Crystal	Symmetry	System	Method	Remark	Result	measured
HfZrO4	-	(001) film, about 8 Å thick ({101} on the underlying tetragonal axes), with Se for the outermost O	r2SCAN+rVV10	-	calculated bandgap energy 1.89 eV	-
HfZrCl8	P2	-	optB88-vdW	doubtful	hole effective mass mh* harmonically averaged over directions 1.766 m_e	-
In6P3SbAs2	P31m	(10-10) surface, 6.4 Å film	PBE+D3(BJ)	-	calculated bandgap energy 0.91 eV	-
wurtzite AlN	P63mc	(11-20) surface, 6.2 Å film	HSE06@PBE	-	calculated bandgap energy 4.08 eV	bulk AlN (2H, P63mc): band gap 6.2 eV (direct)
TiGeSi(110) surface	F222	8.5 Å thick film	RPBE	doubtful: it includes the strain energy of another functional's geometry	surface energy σ 1.66 J/m²	-
Ba3TiMoO8	R3m	neutral Ba vacancy (10-fold site), 26-atom cell	revPBE	-	net μ_spin per cell 2 μB; largest atomic spin magnetic moment 0.359 μB	-
NiCu(001) surface	C2/m	8.4 Å thick film	DFT-LDA	-	mean nearest-neighbor separation 2.400 angstrom; vertical distance between the film's topmost and bottommost nuclei 7.199 angstrom; closest atom–atom distance 2.387 angstrom	-
Pb2TeS	P4/mmm	-	WC	doubtful: the cell and its end members may not have kept one structure	enthalpy of mixing ΔH_mix from the Fm-3m end members PbS and PbTe 91.49 meV/atom	-